DFT results

| Compound | Theory | Remark | Work of separation [J/m²] |
|---|---|---|---|
| tetragonal MoO2(100)/LiI(100) interface | r²SCAN+rVV10 | this method failed a lab check: work of separation | 0.34 |